Calculated properties

Task: estimate the r²SCAN shifted to the HSE06 gap result for LiSb4F13 [I-4].
Answer: threshold energy for direct absorption of 1 per micrometer 6.23 eV, calculated excess of the optical onset over the energy gap 0.16 eV, threshold energy for direct absorption of 10 per micrometer 6.44 eV, α_direct at λ = 589 nm 0.00 per μm and ideal solar cell efficiency for a 0.5 μm thick absorber with direct absorption only 0.0 %

Q: What does r²SCAN shifted to the HSE06 gap give for the calcium zinc fluoride Ca4Zn3F14 [P-62m]?
A: The threshold energy for direct absorption of 1 per micrometer is 8.41 eV, the calculated excess of the optical onset over the energy gap is 0.90 eV, the threshold energy for direct absorption of 10 per micrometer is 8.81 eV, the α_direct at λ = 589 nm is 0.00 per μm and the ideal solar cell efficiency for a 0.5 μm thick absorber with direct absorption only is 0.0 %.

Q: What does r²SCAN shifted to the HSE06 gap give for the rubidium thallium calcium fluoride RbTlCaF4 [I4mm]?
A: The threshold energy for direct absorption of 1 per micrometer is 5.48 eV, the calculated excess of the optical onset over the energy gap is 0.00 eV, the threshold energy for direct absorption of 10 per micrometer is 5.50 eV, the α_direct at λ = 589 nm is 0.00 per μm and the ideal solar cell efficiency for a 0.5 μm thick absorber with direct absorption only is 0.0 %.

Q: What does r²SCAN+rVV10 shifted to the HSE06 gap give for C6H12Cl4N2O2Sn [P-1]?
A: The threshold energy for direct absorption of 1 per micrometer is 5.30 eV, the calculated excess of the optical onset over the energy gap is 0.15 eV, the threshold energy for direct absorption of 10 per micrometer is 5.35 eV, the α_direct at λ = 589 nm is 0.00 per μm and the ideal solar cell efficiency for a 0.5 μm thick absorber with direct absorption only is 0.0 %.

Task: estimate the r²SCAN+rVV10 shifted to the HSE06 gap result for C11H11BrO2S [Cc].
Answer: threshold energy for direct absorption of 1 per micrometer 4.46 eV, calculated excess of the optical onset over the energy gap 0.00 eV, threshold energy for direct absorption of 10 per micrometer 4.47 eV, α_direct at λ = 589 nm 0.00 per μm and ideal solar cell efficiency for a 0.5 μm thick absorber with direct absorption only 0.0 %

Q: What does r²SCAN+rVV10 shifted to the HSE06 gap give for Ca5Sn3S11 [P-1]?
A: The threshold energy for direct absorption of 1 per micrometer is 3.14 eV, the calculated excess of the optical onset over the energy gap is 0.09 eV, the threshold energy for direct absorption of 10 per micrometer is 3.49 eV, the α_direct at λ = 589 nm is 0.00 per μm and the ideal solar cell efficiency for a 0.5 μm thick absorber with direct absorption only is 3.3 %.

Q: What does r²SCAN shifted to the HSE06 gap give for Zn2SrBaO2Se2 [P3m1]?
A: The threshold energy for direct absorption of 1 per micrometer is 3.16 eV, the calculated excess of the optical onset over the energy gap is 0.02 eV, the threshold energy for direct absorption of 10 per micrometer is 3.68 eV, the α_direct at λ = 589 nm is 0.00 per μm and the ideal solar cell efficiency for a 0.5 μm thick absorber with direct absorption only is 3.0 %.

Q: What does r²SCAN shifted to the HSE06 gap give for Ag2Nb4O11 [R-3c]?
A: The threshold energy for direct absorption of 1 per micrometer is 3.66 eV, the calculated excess of the optical onset over the energy gap is 0.09 eV, the threshold energy for direct absorption of 10 per micrometer is 3.74 eV, the α_direct at λ = 589 nm is 0.00 per μm and the ideal solar cell efficiency for a 0.5 μm thick absorber with direct absorption only is 0.7 %.

Task: estimate the r²SCAN shifted to the HSE06 gap result for the potassium barium fluoride K4BaF6 [R-3c].
Answer: threshold energy for direct absorption of 1 per micrometer 7.87 eV, calculated excess of the optical onset over the energy gap 0.42 eV, threshold energy for direct absorption of 10 per micrometer 8.74 eV, α_direct at λ = 589 nm 0.00 per μm and ideal solar cell efficiency for a 0.5 μm thick absorber with direct absorption only 0.0 %

Task: estimate the r²SCAN shifted to the HSE06 gap result for lead-zinc melilite (ZnPb2Si2O7).
Answer: threshold energy for direct absorption of 1 per micrometer 4.73 eV, calculated excess of the optical onset over the energy gap 0.56 eV, threshold energy for direct absorption of 10 per micrometer 5.46 eV, α_direct at λ = 589 nm 0.00 per μm and ideal solar cell efficiency for a 0.5 μm thick absorber with direct absorption only 0.0 %

Task: estimate the r²SCAN shifted to the HSE06 gap result for the lanthanum neodymium copper oxide LaNdCu2O4 [P-3m1] (remark: 4f levels left out).
Answer: threshold energy for direct absorption of 1 per micrometer 3.89 eV, calculated excess of the optical onset over the energy gap 0.11 eV, threshold energy for direct absorption of 10 per micrometer 4.06 eV, α_direct at λ = 589 nm 0.00 per μm and ideal solar cell efficiency for a 0.5 μm thick absorber with direct absorption only 0.1 %

Q: What does r²SCAN shifted to the HSE06 gap give for the cesium rubidium actinium fluoride CsRb2AcF6 [C2/m]?
A: The threshold energy for direct absorption of 1 per micrometer is 7.80 eV, the calculated excess of the optical onset over the energy gap is 0.62 eV, the threshold energy for direct absorption of 10 per micrometer is 8.81 eV, the α_direct at λ = 589 nm is 0.00 per μm and the ideal solar cell efficiency for a 0.5 μm thick absorber with direct absorption only is 0.0 %.

Task: estimate the r²SCAN shifted to the HSE06 gap result for Fr3Rb2IO6 [C2/m].
Answer: threshold energy for direct absorption of 1 per micrometer 3.68 eV, calculated excess of the optical onset over the energy gap 0.77 eV, threshold energy for direct absorption of 10 per micrometer 4.82 eV, α_direct at λ = 589 nm 0.00 per μm and ideal solar cell efficiency for a 0.5 μm thick absorber with direct absorption only 0.9 %

Task: estimate the r²SCAN+U shifted to the HSE06 gap result for FeBa2As2O6 [C2/m].
Answer: threshold energy for direct absorption of 1 per micrometer 3.15 eV, calculated excess of the optical onset over the energy gap 0.15 eV, threshold energy for direct absorption of 10 per micrometer 4.21 eV, α_direct at λ = 589 nm 0.00 per μm and ideal solar cell efficiency for a 0.5 μm thick absorber with direct absorption only 2.3 %

Task: estimate the r²SCAN shifted to the HSE06 gap result for antimony sulfate (Sb2(SO4)3) [R-3].
Answer: threshold energy for direct absorption of 1 per micrometer 5.84 eV, calculated excess of the optical onset over the energy gap 0.05 eV, threshold energy for direct absorption of 10 per micrometer 5.99 eV, α_direct at λ = 589 nm 0.00 per μm and ideal solar cell efficiency for a 0.5 μm thick absorber with direct absorption only 0.0 %

Q: What does r²SCAN shifted to the HSE06 gap give for PdP2O6 [C2/c]?
A: The threshold energy for direct absorption of 1 per micrometer is 3.99 eV, the calculated excess of the optical onset over the energy gap is 0.09 eV, the threshold energy for direct absorption of 10 per micrometer is 5.79 eV, the α_direct at λ = 589 nm is 0.00 per μm and the ideal solar cell efficiency for a 0.5 μm thick absorber with direct absorption only is 0.0 %.